Simulation summary

Calculations on SrAlGeH [P3m1, #156] with r²SCAN yield a bulk modulus K of 54 GPa.